crystal; symmetry; case; method; remark; shortest Ga-As bond length at the As core [Å]; longest Ga–As bond length in the As dislocation core [Å]; length of the As-As bond at the As dislocation core [Å]
AsGa; F-43m; 90° partial dislocation of Shockley type, Burgers vector 1/6⟨112⟩, line along ⟨110⟩, glide plane (111), core structure: glide set, with the single-period reconstruction, dipole array with cores 20 Å apart; r2SCAN; "not checked against measurements; the cell has little or no gap, so it may not be converged"; 2.40; 2.55; 2.71